Simulation summary

| Formula | Space group | System | Functional | Remark | E_ads(dissociated O2, adjacent fragments, RPBE) [eV] |
|---|---|---|---|---|---|
| YPd2In intermetallic | Fm-3m | (110) face | RPBE | on (110), next to In, Pd and Y | -5.43 |
| platinum indium telluride Pt2InTe3 | P-3m1 | (0001) face | RPBE | on (0001), next to In, Pt and Te | -0.89 |
| Pd4Ag3 intermetallic | Immm | (017) face | RPBE | on (017), next to Ag and Pd | -1.04 |
| TcIr3 | P63/mmc | (0001) surface | RPBE | on (0001), next to Ir and Tc | -3.68 |
| palladium silver antimonide Pd6Ag5Sb | Pmmm | (113) face | RPBE | on (113), next to Ag, Pd and Sb | -0.72 |
| (010) marcasite-type copper diselenide surface | - | - | RPBE | on (010), next to Se | -0.23 |